* NbPd2Al3 (space group P4/mmm): DFT-r2SCAN Vzz(Nb) 5.84 ×10²¹ V/m², asymmetry parameter of the electric field gradient at Nb 0.00, Nb quadrupolar coupling constant CQ (absolute value) 45.2 MHz, highest nuclear quadrupole resonance frequency of niobium 7.53 MHz, Vzz(Pd) 3.37 ×10²¹ V/m², asymmetry parameter of the electric field gradient at Pd 0.00
* Ba2CdBr6 (space group P21/c): r2SCAN+rVV10 energy above the hull (EAH) 10 meV/atom, cohesive energy per atom 3.67 eV atom⁻¹, density ρ 4.89 g/cc